First-principles data

zinc-blende AlP (110) surface, 11.7 Å film
functional: HSE06@PBE
CBM depth below vacuum: 4.2 eV

ZnS (001) surface (P4₂/mnm), 7.6 Å film
functional: PBE+D3(BJ)
CBM depth below vacuum: 3.5 eV
lab value: ZnS (phase not stated): electron affinity 3.9 eV (300 K)

InGaO3 (R-3), (0001) surface, 18.8 Å film
functional: PBE+D3
CBM depth below vacuum: 4.5 eV

β-SiC (110) surface, 7.7 Å film, hydrogen-capped
functional: revPBE
CBM depth below vacuum: 2.9 eV

Nb₂O₅ (P2₁/m), nanosheet, 2 layers
functional: PBE+D3(BJ)
CBM depth below vacuum: 6.4 eV
lab value: Nb2O5 (phase not stated): electron affinity 4.33 eV

AlInSb₂ (112̄0) surface (P3m1), 8.9 Å film
functional: PBE0@PBE
CBM depth below vacuum: 3.3 eV

AuAsP₂Se₇ (C2), nanosheet, 1 layer
functional: DFT-LDA
remark: doubtful
CBM depth below vacuum: 4.6 eV

MgO (110) surface, 10.4 Å film
functional: r2SCAN meta-GGA
CBM depth below vacuum: 2.1 eV
lab value: MgO (Fm-3m): electron affinity 0.85 eV

Ta₂O₅ (010) surface (Cmmm), 13.0 Å film
functional: HSE03
CBM depth below vacuum: 4.4 eV
lab value: Ta2O5 (phase not stated): electron affinity 3.3 eV

Na₃Cl₂Br (110) surface (I4/mmm), 5.7 Å film
functional: r2SCAN meta-GGA
CBM depth below vacuum: 1.4 eV

antifluorite K₂Se (111) surface, 17.2 Å film
functional: HSE06@PBE
CBM depth below vacuum: 1.1 eV

CdSe2O5 (C2/c), (001) surface, 10.4 Å film
functional: DFT (PBEsol)
CBM depth below vacuum: 3.5 eV

MoWS₄ (Pmmn), nanosheet, 2 layers
functional: r2SCAN+rVV10
CBM depth below vacuum: 4.2 eV

ZnHgMg₂Te₄ (112̄0) surface (R3m), 11.4 Å film
functional: RPBE
CBM depth below vacuum: 3.6 eV

ZnMgO₂ (010) surface (Pmc2₁), 16.8 Å film
functional: revPBE+D3(BJ)
CBM depth below vacuum: 3.3 eV

α-quartz BeF₂ (0001) surface (P3₁21), 5.2 Å film
functional: DFT (PBEsol)
CBM depth below vacuum: 2.3 eV

GaInSe₂ (R3m), nanosheet, 1 layer
functional: PBE0@PBE
remark: doubtful
CBM depth below vacuum: 3.9 eV

antifluorite Mg2Ge (Fm-3m), (111) surface, 7.3 Å film
functional: SCAN
CBM depth below vacuum: 2.5 eV

GeSiP₂, nanosheet
functional: DFT (PBEsol)
CBM depth below vacuum: 4.1 eV

Tl₂O (R3̄m), nanosheet, 1 layer
functional: optB86b-vdW
CBM depth below vacuum: 4.0 eV

Hf₃S₅Te, nanosheet
functional: DFT (PBE)
remark: doubtful
CBM depth below vacuum: 4.9 eV

Sn₂GeSeTe₂ (112̄0) surface (P3m1), 8.5 Å film
functional: optB86b-vdW
CBM depth below vacuum: 4.1 eV

CuPt-ordered GaInSb₂ (112̄0) surface, 8.9 Å film
functional: PW91
CBM depth below vacuum: 4.0 eV

Cu2O (Pn-3m), (111) surface, 4.9 Å film
functional: DFT (PBEsol)
CBM depth below vacuum: 4.4 eV
lab value: Cu2O (cuprite, Pn-3m): electron affinity 3.1 eV (300 K, approximate value)